Task: estimate the TPSS result for Y3ScGaInN6 (Cm) (remark: doubtful: it includes the strain energy of another functional's geometry).
Answer: enthalpy of mixing ΔH_mix from the Cm end members Y3Sc2InN6 and Y3Ga2InN6 10.23 meV per atom